DFT results

Calculations on PtAl$_2$ (1 0 0) (I4/mcm) (d$_{slab}$ = 15.2 Å) with r²SCAN yield an E$_{vac}$ − E$_F$ of 4.20 eV.
Calculations on BiSbSeTe$_2$ (Cm) with HSE06 yield a calculated E$_{gap}$ of 0.77 eV.
With optB88-vdW, we obtain for Hf$_2$TiGeO$_8$ (P2) a formation energy of -3.14 eV/atom.
With HSE06@PBE, we obtain for antifluorite Mg$_2$Ge (1 1 1) (Fm$\bar{3}$m) (d$_{slab}$ = 14.8 Å) a calculated E$_{gap}$ of 0.86 eV. In experiments on bulk Mg2Ge (Fm-3m), the band gap is 0.57 eV.